compound; system; method; remark; result
amorphous In-Ga-Zn oxide (In:Ga:Zn = 2:3:1); "In atom (neighbours O at 2.07, 2.08, 2.23, 2.23, 2.29 and 2.32 Å; nearest metal Ga at 3.00 Å; 2.61 Å from the defect) at interstitial H (charge +1; as a hydroxyl; nearest metals Ga at 2.5 Å, In at 2.6 Å, In at 2.6 Å, In at 2.8 Å and Zn at 3.2 Å)"; r2SCAN; "such values missed their lab check, which had only other elements; a learned potential made the glass; includes a lasting rearrangement of the glass"; "nuclear quadrupole interaction constant C_Q(¹¹⁵In) -310 MHz; η (EFG) 0.24"
amorphous In-Ga oxide (In:Ga = 2:1); "In atom (bonded to 6 O; 2.59 Å from the defect) at an O vacancy holding two H (charge +2; as one H on metal and a hydroxyl; the missing O was bonded to 4 In; nearest metals In at 2.1 Å, In at 2.2 Å, In at 2.5 Å, In at 2.6 Å and Ga at 3.6 Å)"; r2SCAN; "such values missed their lab check, which had only other elements; a learned potential made the glass"; "nuclear quadrupole interaction constant C_Q(¹¹⁵In) -245 MHz; η (EFG) 0.71"
amorphous In-Ga-O with In:Ga = 3:1; "In atom (bonded to 6 O; to 5 O without the defect; 3.99 Å from the defect) at an O vacancy holding one H (charge -1; as H on metal; the missing O was bonded to 3 In and 1 Ga; nearest metals In at 2.1 Å, In at 2.2 Å, Ga at 2.5 Å, In at 2.7 Å and In at 3.6 Å)"; LAK on r2SCAN geometries; "such values missed their lab check, which had only other elements; a learned potential made the glass; it may ionize in a larger cell; metals trap two of the electrons, and in HSE06 such forms are almost never as stable as charge +1"; nuclear quadrupole interaction constant C_Q(¹¹⁵In) -214 MHz
amorphous In-Zn oxide (In:Zn = 1:2); "In atom (bonded to 5 O; 3.70 Å from the defect) at interstitial H (charge +1; as a hydroxyl; nearest metals Zn at 2.4 Å, Zn at 2.4 Å, Zn at 2.5 Å, Zn at 2.6 Å and In at 2.8 Å)"; HSE06 on r2SCAN geometries; "such values missed their lab check, which had only other elements; a learned potential made the glass"; nuclear quadrupole interaction constant C_Q(¹¹⁵In) -210 MHz
amorphous In-Ga-O with In:Ga = 1:2; In atom (bonded to 5 O at 2.05 to 2.16 Å), defect-free, quenched sample 6; HSE06 on r2SCAN geometries; "such values missed their lab check, which had only other elements; a learned potential made the glass"; nuclear quadrupole interaction constant C_Q(¹¹⁵In) 84 MHz
amorphous In2O3; In atom (bonded to 4 O at 2.04 to 2.12 Å) (the higher in coupling of 2 such), defect-free, quenched sample 7; HSE06 on r2SCAN geometries; "such values missed their lab check, which had only other elements; a learned potential made the glass"; nuclear quadrupole interaction constant C_Q(¹¹⁵In) 272 MHz
amorphous indium gallium zinc oxide with an atomic ratio of In:Ga:Zn = 4:1:1; "In atom (bonded to 6 O; to 5 O without the defect; 2.51 Å from the defect) at interstitial H (charge -1; as a hydroxyl; nearest metals In at 2.4 Å, Ga at 2.5 Å, In at 2.5 Å, In at 2.6 Å and Zn at 2.7 Å)"; HSE06 on r2SCAN geometries; "such values missed their lab check, which had only other elements; a learned potential made the glass; it may ionize in a larger cell; metals trap two of the electrons, and in HSE06 such forms are almost never as stable as charge +1; includes a lasting rearrangement of the glass"; nuclear quadrupole interaction constant C_Q(¹¹⁵In) -274 MHz
amorphous In-Zn-O with In:Zn = 2:1; In atom (bonded to 6 O at 2.11 to 2.32 Å), defect-free, quenched sample 4; HSE06 on r2SCAN geometries; "such values missed their lab check, which had only other elements; a learned potential made the glass"; nuclear quadrupole interaction constant C_Q(¹¹⁵In) -196 MHz
amorphous In-Zn oxide (In:Zn = 5:1); In atom (bonded to 6 O at 2.11 to 2.63 Å), defect-free, quenched sample 5; HSE06 on r2SCAN geometries; "such values missed their lab check, which had only other elements; a learned potential made the glass"; nuclear quadrupole interaction constant C_Q(¹¹⁵In) 111 MHz
amorphous indium gallium zinc oxide with an atomic ratio of In:Ga:Zn = 2:1:3; In atom (bonded to 6 O at 2.11 to 2.31 Å), defect-free, quenched sample 4; HSE06 on r2SCAN geometries; "such values missed their lab check, which had only other elements; a learned potential made the glass"; nuclear quadrupole interaction constant C_Q(¹¹⁵In) 222 MHz
amorphous In-Ga-Zn oxide (In:Ga:Zn = 10:1:1); In atom (bonded to 6 O at 2.13 to 2.36 Å), defect-free, quenched sample 5; HSE06 on r2SCAN geometries; "such values missed their lab check, which had only other elements; a learned potential made the glass"; nuclear quadrupole interaction constant C_Q(¹¹⁵In) -143 MHz
amorphous In-Ga-O with In:Ga = 1:1; "In atom (bonded to 5 O; 3.34 Å from the defect) at an O vacancy holding one H (charge +1; as H on metal; the missing O was bonded to 3 In and 1 Ga; nearest metals In at 2.5 Å, In at 2.5 Å, In at 2.7 Å, Ga at 2.7 Å and In at 3.0 Å)"; HSE06 on r2SCAN geometries; "such values missed their lab check, which had only other elements; a learned potential made the glass; includes a lasting rearrangement of the glass"; nuclear quadrupole interaction constant C_Q(¹¹⁵In) 313 MHz
amorphous In-Ga-Zn oxide (In:Ga:Zn = 3:1:1); "In atom (with a share of the trapped electrons; neighbours O at 2.06, 2.14 and 2.15 Å; nearest metal In at 2.80 Å; 5.17 Å from the defect) at interstitial H (charge -1; as a hydroxyl; nearest metals Zn at 2.3 Å, In at 2.4 Å, In at 2.5 Å, In at 3.0 Å and In at 3.2 Å)"; HSE06 on r2SCAN geometries; "such values missed their lab check, which had only other elements; a learned potential made the glass; it may ionize in a larger cell; metals trap two of the electrons, and in HSE06 such forms are almost never as stable as charge +1; the sign means little, as η is near 1"; "nuclear quadrupole interaction constant C_Q(¹¹⁵In) -309 MHz; η (EFG) 0.95"
amorphous indium gallium zinc oxide with an atomic ratio of In:Ga:Zn = 2:1:2; "In atom (bonded to 5 O; 3.00 Å from the defect) at an O vacancy holding two H (charge 0; as two H on metals; the missing O was bonded to 2 In and 1 Zn; nearest metals Zn at 2.0 Å, In at 2.1 Å, Zn at 2.9 Å, In at 3.1 Å and Zn at 3.4 Å)"; HSE06 on r2SCAN geometries; "such values missed their lab check, which had only other elements; a learned potential made the glass; includes a lasting rearrangement of the glass"; nuclear quadrupole interaction constant C_Q(¹¹⁵In) 403 MHz
amorphous indium gallium zinc oxide with an atomic ratio of In:Ga:Zn = 5:1:6; "In atom (bonded to 5 O; 2.85 Å from the defect) at interstitial H (charge +1; as a hydroxyl; nearest metals Ga at 2.6 Å, In at 2.7 Å, In at 2.8 Å, In at 2.9 Å and Zn at 3.3 Å)"; HSE06 on r2SCAN geometries; "such values missed their lab check, which had only other elements; a learned potential made the glass"; nuclear quadrupole interaction constant C_Q(¹¹⁵In) 133 MHz
amorphous In-Zn oxide (In:Zn = 1:1); "In atom (bonded to 6 O; 3.83 Å from the defect) at an O vacancy with one H 2.3 Å away (charge -1; as H on metal; the missing O was bonded to 1 In and 3 Zn; the metals nearest to the vacant site are In at 1.5 Å, Zn at 1.7 Å, Zn at 1.9 Å, Zn at 2.4 Å and Zn at 3.4 Å)"; r2SCAN; "such values missed their lab check, which had only other elements; a learned potential made the glass; it may ionize in a larger cell; metals trap two of the electrons, and in HSE06 such forms are almost never as stable as charge +1"; "nuclear quadrupole interaction constant C_Q(¹¹⁵In) 192 MHz; η (EFG) 0.66"